Computed values

[r2SCAN+rVV10] In₄AsP₃ in P4̄3m, bromine incorporated on the phosphorus sublattice (Br_{P}), ordered alloy: Bader charge of the Br atom in charge state +2 = -0.60 e